Computed values

formula; case; theory; remark; C-H distance in the transition state (breaking bond) [Å]; magnitude of the transition state's imaginary frequency (rigid slab) [cm-1]; net Bader charge on the adsorbate in the transition state [e]; zero-point correction to the forward barrier [eV]
dissociation of adsorbed cyclo[CH(O)CH2CHCHCHCH] into cyclo[CH(O)CHCHCHCHCH]* and H* on Rh(111); -; rev-vdW-DF2; the saddle is mainly another motion than the bond's breaking; 1.15; 240; -0.48; -0.09
H-transfer step from adsorbed (CH3)3CNH2 to the Mo(110) surface, (CH3)3CNH2* → CH3C(CH2)(CH3)NH2* + H*; -; rev-vdW-DF2; -; 1.54; 1059; -0.35; -0.17
reaction Ru(cymene)(tmm)* → Ru(cyclo[C(CH(CH3)2)CHCHC(CH2)CHCH])(tmm)* + H* on Ru(0001); cymene: p-cymene, tmm: trimethylenemethane; rev-vdW-DF2; -; 1.42; 811; -0.16; -0.12
CH2OH* → CHOH* + H* step on ruthenium/silicon-terminated CsCl-type RuSi(110); -; rev-vdW-DF2; -; 1.61; 722; -0.16; -0.15
the reaction CNC(CH3)NCHO* → CNC(CH3)NCO* + H* on Ir(111); -; rev-vdW-DF2; -; 1.26; 39; -0.52; -0.12
splitting of chemisorbed CH3C(CH3)NCCH3 into adsorbed CH3C(CH2)NCCH3 and a hydrogen adatom on Al-terminated θ-CuAl2(001); -; rev-vdW-DF2; -; 1.76; 652; -2.23; -0.20
H atom transfer from adsorbed CH3C(CH3)N to the Al-terminated Al3Ta(110) surface, leaving CH3C(CH2)N*; -; rev-vdW-DF2; -; 1.66; 923; -1.86; -0.18
the reaction CH3NH* → CH2NH* + H* on Mo/N-terminated β-Mo2N(001); -; rev-vdW-DF2; -; 1.51; 914; -0.75; -0.17
H-transfer step from adsorbed CH3C(O)CHC(CH2)O to the Co(0001) surface, CH3C(O)CHC(CH2)O* → CH2C(O)CHC(CH2)O* + H*; -; rev-vdW-DF2; -; 1.51; 955; -1.33; -0.15
CH2* dissociation to CH* + H* over the hexagonal MoSi2(10-11) surface with Si termination; -; rev-vdW-DF2; -; 1.60; 1044; -1.53; -0.15
the reaction CH3CCHC* → CH2CCHC* + H* on Ni/Si-terminated NiSi(010) (axes b < a < c); -; rev-vdW-DF2; -; 1.95; 415; -2.21; -0.14